DFT results

## gaseous MoCl3, name: molybdenum trichloride
CCSD(T)//ωB97X-D3(BJ) results
remark: not checked against measurements
vertical IP: 9.13 eV
adiabatic ionisation potential (AIP): 8.98 eV
EA (vertical): 1.76 eV
adiabatic EA: 2.48 eV
vertical electron detachment energy of the anion: 3.11 eV

## gaseous InMe2(dmp), name: (3-dimethylaminopropyl)dimethylindium (DADI)
PBE0-D3(BJ)//ωB97X-D3(BJ) results
remark: not checked against measurements
vertical IP: 7.80 eV
adiabatic ionisation potential (AIP): 6.88 eV

## gaseous SbEt2, name: diethylantimony
B2GP-PLYP-D3(BJ)//ωB97X-D3(BJ) results
remark: not checked against measurements
vertical IP: 7.37 eV
adiabatic ionisation potential (AIP): 7.26 eV
EA (vertical): 0.83 eV
adiabatic EA: 0.94 eV
vertical electron detachment energy of the anion: 0.92 eV

## gaseous CFCl2I, name: dichlorofluoroiodomethane
ωB97M-V//ωB97X-D3(BJ) results
vertical IP: 9.97 eV
adiabatic ionisation potential (AIP): 9.88 eV